First-principles data

* amorphous Al2O3 surface bearing 7.2 OH groups per nm², reaction C5H15N2Si* + H* → CH4 + C4H12N2Si* at a full inhibitor layer of tris(dimethylamino)(methyl)silane (bound by SiMe(NMe2)3 + H* → SiC5H15N2* + C2H7N; 1.8 per nm²), 1.11 nm² cell: r2SCAN+rVV10 (remark: one patch of a glass that a learned potential made; the slab has a lower form) q_Bader of the reacting O atom at the transition state -1.62 e, q_Bader of the reacting H atom at the transition state 0.36 e, q_Bader of the reacting Si atom at the transition state 3.17 e, q_Bader of the reacting C atom at the transition state -0.63 e
* methyl-functionalized amorphous SiO2 (model of SiOCH) with 2.8 Si-CH3/nm² and 1.4 OH/nm², reaction O-H* + RuCp2 → O-Ru(C5H5)* + CpH (RuCp2 = bis(cyclopentadienyl)ruthenium), 1.45 nm² cell: r2SCAN+rVV10 (remark: one patch of a glass that a learned potential made; the slab may have a lower form) q_Bader of the reacting O atom at the transition state -1.45 e, q_Bader of the reacting H atom at the transition state 0.42 e, q_Bader of the reacting Ru atom at the transition state 0.81 e
* W native oxide, modeled as a-WO3 with 4.1 OH/nm², reaction Ru(tmm)(CO)3 → Ru(tmm)(CO)2* + CO (Ru(tmm)(CO)3 = tricarbonyl(trimethylenemethane)ruthenium) at a full inhibitor layer of butylphosphonic acid (bound by BuPO3H2 + OH* → PC4H10O3* + H2O; 1.4 per nm²), less one molecule per cell,, 1.46 nm² cell: r2SCAN+rVV10 (remark: an unconfirmed saddle; one patch of a glass that a learned potential made) q_Bader of the reacting O atom at the transition state -1.19 e, q_Bader of the reacting Ru atom at the transition state 0.86 e, q_Bader of the reacting C atom at the transition state 1.07 e
* clean Ru(0001) surface, reaction RuO4 → RuO3* + O* at a full inhibitor layer of thiophene (bound by thiophene → C4H4S*; 2.5 per nm²), 1.57 nm² cell: r2SCAN+rVV10 (remark: an unconfirmed saddle) q_Bader of the reacting O atom at the transition state -0.92 e
* hydroxylated monoclinic ZrO2(-111), with 4.5 bridging OH per nm², reaction [C4H10O3P]H* + Ru(EtCp)2 → [C4H10O3P]Ru(EtCp)* + EtCpH (Ru(EtCp)2 = bis(ethylcyclopentadienyl)ruthenium) at a full inhibitor layer of butylphosphonic acid (bound by BuPO3H2 + OH* → PC4H10O3* + H2O; 4.5 per nm²), 1.33 nm² cell: r2SCAN+rVV10 (remark: the reference layer relaxed to a lower form) q_Bader of the reacting O atom at the transition state -1.42 e, q_Bader of the reacting H atom at the transition state 0.45 e, q_Bader of the reacting Ru atom at the transition state 0.77 e, q_Bader of the reacting C atom at the transition state -0.19 e
* amorphous TiO2 surface bearing 4.1 OH groups per nm², reaction Ru(tmm)(CO)3 → Ru(tmm)(CO)2* + CO (Ru(tmm)(CO)3 = tricarbonyl(trimethylenemethane)ruthenium) at a full inhibitor layer of ethanol (bound by EtOH + OH* → C2H5O* + H2O; 4.1 per nm²), 1.46 nm² cell: r2SCAN+rVV10 (remark: one patch of a glass that a learned potential made) q_Bader of the reacting O atom at the transition state -1.11 e, q_Bader of the reacting Ru atom at the transition state 0.88 e, q_Bader of the reacting C atom at the transition state 1.18 e
* amorphous HfO2 surface bearing 6.7 OH groups per nm², reaction O-H* + Ru(EtCp)2 → O-Ru(EtCp)* + EtCpH (Ru(EtCp)2 = bis(ethylcyclopentadienyl)ruthenium), 1.19 nm² cell: r2SCAN+rVV10 (remark: one patch of a glass that a learned potential made) q_Bader of the reacting O atom at the transition state -1.32 e, q_Bader of the reacting H atom at the transition state 0.19 e, q_Bader of the reacting Ru atom at the transition state 0.75 e
* disordered RuO2 layer on Ru(0001), with 3.8 OH per nm² (a model of ruthenium's native oxide), reaction O-H* + Hf(NMe2)4 → O-Hf(NMe2)3* + HNMe2 (Hf(NMe2)4 = tetrakis(dimethylamido)hafnium) at a full inhibitor layer of aniline (bound by aniline + OH* → C6H6N* + H2O; 3.8 per nm²), less one molecule per cell,, 1.57 nm² cell: r2SCAN+rVV10 (remark: its electronic state is in doubt; one patch of a glass that a learned potential made) q_Bader of the reacting O atom at the transition state -1.18 e, q_Bader of the reacting H atom at the transition state 0.55 e, q_Bader of the reacting Hf atom at the transition state 2.51 e, q_Bader of the reacting N atom at the transition state -1.24 e
* clean Mo(110) surface, reaction Si(OH)(OtBu)3 → C12H27O4Si* + H* (by O-H scission; Si(OH)(OtBu)3 = tris(tert-butoxy)(hydroxy)silane), 1.12 nm² cell: r2SCAN+rVV10 (remark: crowded by its periodic images) q_Bader of the reacting O atom at the transition state -1.46 e, q_Bader of the reacting H atom at the transition state 0.28 e
* hydroxylated (0001) face of hexagonal La2O3 at an areal OH density of 10.0 nm⁻², reaction OH* + aniline → NHPh* + H2O, 1.20 nm² cell: r2SCAN+rVV10 (remark: the slab has a lower form; the surface has many forms, and lower ones may exist) q_Bader of the reacting O atom at the transition state -1.32 e, q_Bader of the reacting N atom at the transition state -1.29 e, q_Bader of the reacting H atom at the transition state 0.61 e
* clean Cu(111) surface, reaction Hf(NO3)4 → HfN4O12* (with its ring open) at a full inhibitor layer of acetylacetone (enol) (bound by Hacac → C5H7O2* + ½ H2; 2.7 per nm²), 1.48 nm² cell: r2SCAN+rVV10 (remark: the inhibitors move aside, over an unknown barrier) q_Bader of the reacting O atom at the transition state -0.90 e, q_Bader of the reacting N atom at the transition state 0.36 e
* AlN(10-10) with Al-OH and N-H surface groups, one on each top Al and N atom, reaction O-H* + MoO2Cl2 → O-MoO2Cl* + HCl (first ligand exchange), 0.93 nm² cell: r2SCAN+rVV10 Bader charge of reacting O (TS) -1.36 e, Bader charge of reacting H (TS) 0.48 e, Bader charge of reacting Mo (TS) 2.63 e, Bader charge of reacting Cl (TS) -0.57 e
* Re(0001) with 3.8 O per nm² on its terrace, etch step *ReO + *O → ReO2(g) (the Re is an adatom, and takes O from the terrace), 1.05 nm² cell: r2SCAN+rVV10 q_Bader(O, reacting atom) at the TS -1.07 e